Simulation summary

Calculations on tin nitride (space group I-43d) with hybrid DFT (HSE06) yield a computed band gap of 1.30 eV. Measurements on Sn3N4 (γ, spinel, Fd-3m) find a band gap of 1.6 eV (direct, approximate).

With hybrid DFT (HSE06), we obtain for B2AsP (space group P-4m2) a computed band gap of 1.80 eV.

With r2SCANh, we obtain for chromium niobate (space group Pbcn) a heat of formation of -2.76 eV/atom.

With r2SCAN+rVV10, we obtain for SnMgLi2S4 (space group Pc) a mass per unit volume of 2.69 g/cm³, an E_compound − E_competing phases of 5 meV per atom and a cohesive energy per atom of 3.82 eV/atom.